DFT results

Within LAK on r2SCAN geometries, the 24 In atoms in InGaZnO4 (amorphous, quench rate = 3 K/ps) (quenched structure 6, no defects) (remark: such values missed their lab check, which had only other elements; a learned potential made the glass) is found to have a mean size of the quadrupole coupling C_Q of ¹¹⁵In (over all) of 191 MHz, a mean size of the quadrupole coupling C_Q of ¹¹⁵In (over the 13 bonded to 5 O) of 205 MHz and a mean size of the quadrupole coupling C_Q of ¹¹⁵In (over the 10 bonded to 6 O) of 174 MHz.
Within r2SCAN with semicore states, the 48 In atoms in amorphous In-Ga-Zn oxide (In:Ga:Zn = 4:1:1) (defect-free, quenched sample 6) (remark: such values missed their lab check, which had only other elements; a learned potential made the glass) is found to have a mean size of the quadrupole coupling C_Q of ¹¹⁵In (over all) of 230 MHz, a mean size of the quadrupole coupling C_Q of ¹¹⁵In (over the 18 bonded to 5 O) of 275 MHz and a mean size of the quadrupole coupling C_Q of ¹¹⁵In (over the 27 bonded to 6 O) of 197 MHz.
Within LAK on r2SCAN geometries, the 7 In atoms in amorphous oxide with a metal composition of In:Ga:Zn = 1:3:6 (quenched structure 6, no defects) (remark: such values missed their lab check, which had only other elements; a learned potential made the glass) is found to have a mean size of the quadrupole coupling C_Q of ¹¹⁵In (over all) of 177 MHz, a mean size of the quadrupole coupling C_Q of ¹¹⁵In (over the 4 bonded to 5 O) of 192 MHz and a mean size of the quadrupole coupling C_Q of ¹¹⁵In (over the 3 bonded to 6 O) of 156 MHz.
Within r2SCAN meta-GGA, amorphous In-Ga oxide (In:Ga = 1:5) (defect-free) (remark: such values missed their lab check, which had only other elements; a learned potential made the glass) is found to have a mean size of the quadrupole coupling C_Q of ¹¹⁵In (mean over 8 quenched samples) of 218 MHz, a mean size of the quadrupole coupling C_Q of ¹¹⁵In (lowest of 8 quenched samples) of 178 MHz, a mean size of the quadrupole coupling C_Q of ¹¹⁵In (highest of 8 quenched samples) of 244 MHz and a scatter (1σ) of the mean size of the quadrupole coupling C_Q of ¹¹⁵In (over 8 quenched samples) of 22 MHz.
an amorphous oxide with a metal composition of In:Ga:Zn = 5:1:6 (in the absence of defects) was studied in r2SCAN with semicore states (remark: such values missed their lab check, which had only other elements; a learned potential made the glass), where its mean size of the quadrupole coupling C_Q of ¹¹⁵In (mean over 7 quenched samples) equals 214 MHz, its mean size of the quadrupole coupling C_Q of ¹¹⁵In (lowest of 7 quenched samples) equals 199 MHz, its mean size of the quadrupole coupling C_Q of ¹¹⁵In (highest of 7 quenched samples) equals 240 MHz and its scatter (1σ) of the mean size of the quadrupole coupling C_Q of ¹¹⁵In (over 7 quenched samples) equals 14 MHz.